Simulation summary

Q: What does r²SCAN give for HfAu2Zn (P63/mmc)?
A: The average QTAIM atomic volume of Hf is 14.3 Å3, the average QTAIM atomic volume of Au is 22.2 Å3 and the average QTAIM atomic volume of Zn is 13.5 Å3.

Task: estimate the r²SCAN result for SrGe2B2O8 (Pnma, #62).
Answer: average QTAIM atomic volume of Sr 17.2 Å3, average QTAIM atomic volume of Ge 7.8 Å3, average QTAIM atomic volume of B 1.2 Å3 and average QTAIM atomic volume of O 14.8 Å3

Q: What does r²SCAN give for MgScTa2N4 (P2/m, #10)?
A: The average QTAIM atomic volume of Mg is 4.5 Å3, the average QTAIM atomic volume of Sc is 8.5 Å3, the average QTAIM atomic volume of Ta is 10.8 Å3 and the average QTAIM atomic volume of N is 12.5 Å3.

Task: estimate the r²SCAN result for Zr3Ni (P4/mmm, #123).
Answer: average QTAIM atomic volume of Zr 19.4 Å3 and average QTAIM atomic volume of Ni 19.3 Å3